First-principles data

r2SCAN run on SrCu4Al4 (space group I4/m) finished: cell volume per atom = 17.7 A^3/atom
r2SCAN run on Cu2PSe4 (space group #121) finished: reflectance trough wavelength = 520 nm, reflectance at the dip = 20 %